Calculated properties

[derived from the RPA on the spins' coupling (on r2SCAN+U's orbitals)] LiAlMo4O8 in Pmc21: E_FM − E_AFM for the lowest antiparallel configuration (RPA) = 160 meV per magnetic atom
[derived from the RPA on the spins' coupling (on r2SCAN+U's orbitals)] NaYVO₄ in #113: E_FM − E_AFM for the lowest antiparallel configuration (RPA) = 45 meV per magnetic atom
[derived from the RPA on the spins' coupling (on r2SCAN+U's orbitals)] BaCoF₄ in #36: E_FM − E_AFM for the lowest antiparallel configuration (RPA) = 16 meV per magnetic atom
[derived from the RPA on the spins' coupling (on r2SCAN+U's orbitals)] Li₆Mn₂ON₂S in #160: E_FM − E_AFM for the lowest antiparallel configuration (RPA) = 665 meV per magnetic atom
[derived from the RPA on the spins' coupling (on r2SCAN+U's orbitals)] FePS3 in C2/m: E_FM − E_AFM for the lowest antiparallel configuration (RPA) = 14 meV per magnetic atom
[derived from the RPA on the spins' coupling (on r2SCAN+U's orbitals)] Mg₂Nb₂VO₈ in #15: E_FM − E_AFM for the lowest antiparallel configuration (RPA) = 46 meV per magnetic atom
[derived from the RPA on the spins' coupling (on r2SCAN+U's orbitals)] CuFeO₂ in #33: E_FM − E_AFM for the lowest antiparallel configuration (RPA) = 227 meV per magnetic atom
[derived from the RPA on the spins' coupling (on r2SCAN+U's orbitals)] Al₃CrO₆ in #146 (remark: too small to rank the orders): E_FM − E_AFM for the lowest antiparallel configuration (RPA) = 2 meV per magnetic atom
[derived from the RPA on the spins' coupling (on r2SCAN+U's orbitals)] Tc₂OBr₂Cl₄ in #12: E_FM − E_AFM for the lowest antiparallel configuration (RPA) = 351 meV per magnetic atom
[derived from the RPA on the spins' coupling (on r2SCAN+U's orbitals)] Mg₂CrWO₆ in #1: E_FM − E_AFM for the lowest antiparallel configuration (RPA) = 21 meV per magnetic atom
[derived from the RPA on the spins' coupling (on r2SCAN+U's orbitals)] RbLiMnTe₂ in #119: E_FM − E_AFM for the lowest antiparallel configuration (RPA) = 42 meV per magnetic atom
[derived from the RPA on the spins' coupling (on r2SCAN+U's orbitals)] Tm₂CuO₄ in #139: E_FM − E_AFM for the lowest antiparallel configuration (RPA) = 252 meV per magnetic atom
[derived from the RPA on the spins' coupling (on r2SCAN+U's orbitals)] NiCr₂O₄ in #74: E_FM − E_AFM for the lowest antiparallel configuration (RPA) = 49 meV per magnetic atom
[derived from the RPA on the spins' coupling (on r2SCAN+U's orbitals)] LuCr₂Mo₅O₁₂ in #146: E_FM − E_AFM for the lowest antiparallel configuration (RPA) = 291 meV per magnetic atom
[derived from the RPA on the spins' coupling (on r2SCAN+U's orbitals)] Mn₂SiTe₄ in #49: E_FM − E_AFM for the lowest antiparallel configuration (RPA) = 230 meV per magnetic atom
[derived from the RPA on the spins' coupling (on r2SCAN+U's orbitals)] La₂NiMnO₆ in #9: E_FM − E_AFM for the lowest antiparallel configuration (RPA) = 45 meV per magnetic atom